Computed values

| Crystal | Symmetry | System | Functional | Result | expt. |
|---|---|---|---|---|---|
| Ba8Ta16O31 | #139 | - | r²SCAN | ⟨γ⟩_Wulff 0.77 J/m2; largest {hkl} Wulff area fraction 63 %; Wulff shape flatness 3.34; elongation of the equilibrium crystal habit 1; sphericity of the Wulff shape 0.69; formation energy E_f of 5 nm NPs -2.744 eV atom⁻¹ | - |
| Pt3Ti2Ta2O12 | Pn-3 | - | r²SCAN | average volume per atom 11.4 Å3/atom | - |
| Ba9Ni4Sn5O27 | #166 | - | HSE06 | calculated band gap 3.27 eV | - |
| Tl2BaTe2 | #166 | - | optB86b-vdW | average volume per atom 38.4 Å3/atom | - |
| CsHf8N10 | #166 | - | HSE06 | calculated band gap 0.00 eV | - |
| Ni3Zn2Ge4 | #164 | (0001) facet, sites: 2 | RPA, on RPBE's structures | ΔE_ads of CO at the RPA level -0.39 eV | - |
| LiMg4RhF12 | #109 | - | r²SCAN | energy relative to the most stable decomposition products 33 meV atom⁻¹ | - |
| Zr2Co5AlB2 | #127 | - | r²SCAN | compression modulus 204 GPa | - |
| AgGa15As15I | #8 | non-spin-polarized | r²SCANh | calculated band gap 0.75 eV | - |
| BiMg2TaO6 | R3 | (0001) surface | r²SCAN | surface energy γ 1.13 J/m2 | - |
| Mo9S26 | #8 | - | r²SCAN+rVV10 | formation energy from the elements -0.74 eV atom⁻¹ | - |
| LiBa24Sb6I29 | #1 | (001) facet | r²SCAN | surface energy γ 0.13 J/m2 | - |
| TiSi | P213 | - | r²SCAN | density 4.14 g/cm3; energy relative to the most stable decomposition products 323 meV atom⁻¹; cohesive energy (E_coh) 5.15 eV atom⁻¹; density of states at the Fermi energy 0.90 per eV per atom | TiSi (orthorhombic, Pnma): density 4.32 g/cm³ (theoretical density) |
| NaCa3CoO6 | C2 | - | r²SCAN | average volume per atom 13.4 Å3/atom | - |
| SrCuN | #123 | - | r²SCAN+rVV10 | formation energy from the elements -0.49 eV atom⁻¹ | - |
| LiAl2VN4 | I-42m | C on N's site | r²SCAN, against HSE06's band edges | position of the defect's donor level below E_CBM 2.77 eV; acceptor CTL w.r.t. VBM 1.95 eV; deepest defect transition level, from the nearer of the VBM and CBM 1.64 eV; classical barrier for nonradiative carrier capture 0.92 eV | - |
| Zn2TiON2 | #36 | - | HSE06 | total magnetic moment per atom 0.00 μB per atom | - |
| Na3SbO | P21 | - | r²SCAN+rVV10 | formation energy from the elements -1.07 eV atom⁻¹ | - |
| Sn12Ge11TeO48 | P2/m | - | B3LYP | calculated band gap 1.88 eV | - |
| CsSc3Th2S6 | #166 | - | r²SCAN | total magnetic moment per atom 0.00 μB per atom | - |
| ScIrMo3O12 | #148 | - | r²SCAN+U | density 3.83 g/cm3; energy relative to the most stable decomposition products 31 meV atom⁻¹ | - |
| HfNiH3 | #167 | - | r²SCAN | density 10.60 g/cm3; energy relative to the most stable decomposition products 230 meV atom⁻¹; cohesive energy (E_coh) 3.81 eV atom⁻¹; density of states at the Fermi energy 0.38 per eV per atom | - |
| W3MoSe2S6 | #194 | H_i | r²SCAN+rVV10, against HSE06's band edges | position of the defect's donor level below E_CBM 0.54 eV; acceptor CTL w.r.t. VBM 1.19 eV; deepest defect transition level, from the nearer of the VBM and CBM 0.54 eV; defect formation energy of interstitial hydrogen in the +1 charge state for EF at the top of the valence band 1.26 eV | - |
| Zr4SiC2 | #63 | - | r²SCAN | total magnetic moment per atom 0.00 μB per atom | - |